DFT results

formula & symmetry & theory & result \\
\hline
monoclinic Ni4P4Ti2Zr & No. 6 & r2SCAN & ε2^inter(3 eV) 15; ε2^inter(5 eV) 9.7 \\
Nb2NiSeS4 & Cmcm & r²SCAN+rVV10 & L* 69; color coordinate a* 3; colour coordinate b* 3; CIE 1976 a,b chroma 4 \\
monoclinic Bi4Ti3O12 (bismuth titanate) & No. 9 & r2SCAN & rate of change of the band gap with pressure 14.3 meV/GPa; calculated volume deformation potential of the band gap aV -1.17 eV; bulk modulus B 81.6 GPa \\
trigonal CsF6HfTl & No. 149 & r2SCAN & ⟨V_Bader⟩(Cs) 38.7 Å^3; ⟨V_Bader⟩(Tl) 32.2 Å^3; ⟨V_Bader⟩(Hf) 9.8 Å^3; ⟨V_Bader⟩(F) 18.3 Å^3 \\
SrAg2SnSe2S2 & C2 & HSE06 & calculated electronic band gap 0.86 eV \\
In4CrCl7 & C2/m & r²SCAN+U+rVV10 & μ_0M_s 0.12 T; spin polarization ratio at the Fermi level 5 % \\
Fr2GeP2 & Ibam & r²SCAN+rVV10 shifted to the HSE06 gap & long-wavelength refractive index 2.47; ε∞ 6.11; index of refraction at 589 nm 2.77; long-wavelength refractive-index anisotropy 0.266; birefringence at 589 nm 0.305; energy at which direct absorption first reaches 1 per micrometre 2.26 eV \\
La2CuSbS6 & P21/c & r2SCAN & shear modulus 22.0 GPa; Young modulus 59.9 GPa; Poisson's ratio 0.36; crystal density 4.92 g/cm^3; bulk modulus B 69.8 GPa; elastic anisotropy index Aᵁ 1.2 \\
Sr2Zn2GeSi & P-6m2 & r2SCAN & σ_abs/V for a small spherical nanoparticle in water at λ = 400–700 nm 16 μm²/μm³; σ_abs/V for a small spherical nanoparticle in water at λ = 700–1350 nm 2.6 μm²/μm³ \\
monoclinic Ag2Ca8Pt & No. 12 & r2SCAN & ħω_p 3.05 eV; r.m.s. Fermi speed 3.67 ×10⁵ m/s; bulk resistivity × electron mean free path 21.2 ×10⁻¹⁶ Ω m²; ωp,min 2.96 eV; ħω_p (max) 3.15 eV; resistivity scaling figure of merit ρλ for the best axis 20.3 ×10⁻¹⁶ Ω m² \\
hexagonal NbTaTe4 & No. 187 & r²SCAN+rVV10 & Ta atomic magnetic moment μ(Ta) 0.45 μ_B; Nb atomic magnetic moment μ(Nb) 0.62 μ_B \\
orthorhombic NbO3Sr & No. 74 & r2SCAN & ε2^inter(3 eV) 0.63; ε2^inter(5 eV) 1.2 \\